DFT results

Within HSE06, a (11-20)-oriented surface of Hg$_{3}$Zn$_{2}$Te$_{5}$ [R3m, no. 160] (film thickness 6.7 Å) is found to have a mean nearest-neighbour (NN) spacing of 2.688 Å, a height difference between the highest and lowest nuclei in the film of 5.049 Å and a shortest nearest-neighbor distance of 2.604 Å.
Within r2SCAN, a neutral In-on-Sr antisite (12-fold site) in Sr9In3O2 [P-3m1] (28-atom cell, from the pure elements) is found to have a defect formation enthalpy ΔH$_{f}$ of 0.86 eV.
The point defect $\mathrm{Nb_{Co}}^{0}$ in TiNbMoCo [F-43m, no. 216] (32-atom cell, μ$_{i}$ = μ$_{i}$(pure element)) was studied in PBEsol, where its defect formation enthalpy ΔH$_{f}$ equals 0.99 eV.
Within HISS, a (0001)-oriented surface of nickel (Ni) [R-3m, no. 166] (film thickness 12.0 Å) (remark: doubtful: the cells may be in different spin or electronic states, so their differences needn't come from the stated change) is found to have an electron work function of 4.24 eV. As measured, Ni (A1 (fcc), Fm-3m) has a work function of 5.01 eV (photoelectric emission).
FeCo$_{3}$N$_{4}$ [P-43m, no. 215] was studied in TM, where its DOS within ~0.4 eV of E$_{F}$ equals 0.681 states/eV per atom.
The point defect $\mathrm{Vac_{Ag}}^{0}$ in Ba$_{8}$AuAg$_{3}$ [R-3m, no. 166] (24-atom cell, μ$_{i}$ = μ$_{i}$(pure element)) was studied in mBEEF (remark: doubtful: it includes the strain energy of another functional's geometry), where its defect formation enthalpy ΔH$_{f}$ equals 0.54 eV.
The point defect $\mathrm{Va_{V}}^{0}$ in V$_{3}$Mo$_{4}$ [R-3, no. 148] (Mo-rich environment, 28 atoms per supercell) was studied in r2SCAN, where its defect formation enthalpy ΔH$_{f}$ equals 3.49 eV.
Within LAK, the point defect $\mathrm{Re_{W}}$ in tetragonal tungstia [P4/nmm, no. 129] (1 of 8 replaced) (remark: doubtful: it includes the strain energy of another functional's geometry) is found to have a substitution energy E$_{sub}$ of 2.92 eV.
Within HSE06, Ag6Cd2HgSn3S6Se6 [P1] is found to have a formation enthalpy of -0.38 eV per atom.
Within PBEsol, a (11-20)-oriented surface of NbAuSe$_{2}$ [P6$_{3}$/mmc, no. 194] (film thickness 8.5 Å) is found to have a specific surface energy of 0.98 J/m².
Fe substituting for Cd in CdCN2 [R-3m] (1 in 13) was studied in r2SCAN, where its total spin magnetic moment of the cell equals 4 Bohr magnetons and its largest local magnetic moment (spin contribution) equals 3.567 Bohr magnetons.
The point defect $\mathrm{Cu_{Zn}}$ (site 1 of 3) in Mg$_{2}$Zn$_{5}$O$_{7}$ [Imm2, no. 44] (1 of 10 replaced) was studied in r2SCAN+D3(BJ), where its substitution energy E$_{sub}$ equals 2.59 eV.
Within r2SCAN+D3(BJ), Ag$_{2}$BC$_{11}$F$_{10}$ [Cm, no. 8] (pair arrangement: intermediate) is found to have a d$_{min}$(B–B) of 2.706 Å.
Within r2SCAN, CoNi$_{2}$RuCu$_{3}$ [Imm2, no. 44] is found to have a mean Ru–neighbor distance (12 nearest neighbors) of 2.589 Å.
The point defect $\mathrm{Ta_{Zr}}$ in Hf$_{2}$Zr$_{2}$Al$_{3}$ [P6/mmm, no. 191] (1 of 12 replaced) was studied in HSE06, where its DOS within ~0.4 eV of E$_{F}$ equals 0.406 states/eV per atom.
Within PBEsol, Ir$_{2}$PtNiAl$_{4}$ [P4mm, no. 99] is found to have a DOS within ~0.4 eV of E$_{F}$ of 0.291 states/eV per atom.
Within PBEsol, Ta$_{4}$CrMo$_{5}$C$_{4}$N$_{6}$ [P3m1, no. 156] (distant dopant pair) (remark: doubtful: the cells may differ in a second way, such as a distortion that only some of them made, so their differences needn't come from the stated change) is found to have a pair association energy (negative favors association) of 0.207 eV.
Within r2SCAN, the point defect $\mathrm{Al_{Nb}}$ in A15 Nb$_{3}$Ir (1 of 24 replaced) is found to have a DOS within ~0.4 eV of E$_{F}$ of 0.646 states/eV per atom.
Within HSE06, FrLiZnPo$_{2}$ [I-4m2, no. 119] is found to have a calculated bandgap of 1.26 eV.
Within PBEsol, the point defect $\mathrm{Sc_{Zr}}$ in Zr$_{4}$AuAs [P4/mcc, no. 124] (1 of 16 replaced) is found to have a DOS within ~0.4 eV of E$_{F}$ of 0.829 states/eV per atom.
Within PBEsol, the point defect $\mathrm{H_{i}}^{0}$ in PtZn$_{3}$ [Pm-3m, no. 221] (Pt-rich environment, 32 atoms per supercell) is found to have a defect formation enthalpy ΔH$_{f}$ of 0.68 eV.
HfMoCN [P31m, no. 157] was studied in r2SCAN, where its DOS within ~0.4 eV of E$_{F}$ equals 0.414 states/eV per atom.
Within LDA, the (010) surface of Ir2Sn3 [C2/c] (12.0 Å film) is found to have an electron work function of 4.32 eV.
A (110)-oriented surface of L21 YCu$_{2}$In (film thickness 6.9 Å) was studied in PBEsol, where its electron work function equals 3.73 eV.